{"formula": "Cd1 F6 K2 Zn1", "sg": "Fm-3m", "xc": "DFT (r2SCAN)", "field gradient Vzz (K) [×10²¹ V/m²]": 0.00, "field gradient Vzz (Cd) [×10²¹ V/m²]": 0.00, "field gradient Vzz (Zn) [×10²¹ V/m²]": 0.00, "field gradient Vzz (F) [×10²¹ V/m²]": 8.30, "field gradient's asymmetry (F)": 0.00}